Simulation summary

| Crystal | Space group | Theory | Result |
|---|---|---|---|
| Ti3Rh2Au | P4/mmm, tetragonal | r²SCAN | electric field gradient (EFG) Vzz at gold nuclei -4.86 ×10²¹ V/m²; EFG asymmetry (Au) 0.00; abs(CQ) for Au 64.2 MHz; frequency of the uppermost Au NQR line 32.1 MHz |
| Sr5InGa2 | I4/mcm, tetragonal | r²SCAN | electric field gradient (EFG) Vzz at indium nuclei -1.10 ×10²¹ V/m²; EFG asymmetry (In) 0.00; abs(CQ) for In 20.6 MHz; frequency of the uppermost In NQR line 3.43 MHz |
| HgSnI2 | R3m, rhombohedral | r²SCAN+rVV10 | electric field gradient (EFG) Vzz at mercury nuclei -1.99 ×10²¹ V/m²; EFG asymmetry (Hg) 0.00; abs(CQ) for Hg 18.6 MHz; frequency of the uppermost Hg NQR line 9.32 MHz |
| Zr2IrPt5 | Pbam, orthorhombic | r²SCAN | electric field gradient (EFG) Vzz at iridium nuclei -5.41 ×10²¹ V/m²; EFG asymmetry (Ir) 0.38 |
| Ba3SrIr2O9 | C2/c | r²SCAN | electric field gradient (EFG) Vzz at iridium nuclei 21.6 ×10²¹ V/m²; EFG asymmetry (Ir) 0.16 |
| Ti2AuSn | I4/mmm, tetragonal | r²SCAN | electric field gradient (EFG) Vzz at gold nuclei -26.5 ×10²¹ V/m²; EFG asymmetry (Au) 0.00 |
| Ca2PtIn | Amm2 | r²SCAN | electric field gradient (EFG) Vzz at platinum nuclei -17.3 ×10²¹ V/m²; EFG asymmetry (Pt) 0.94 |
| PdPt2Cu5 | I4/mmm, tetragonal | r²SCAN | electric field gradient (EFG) Vzz at platinum nuclei 5.05 ×10²¹ V/m²; EFG asymmetry (Pt) 0.72 |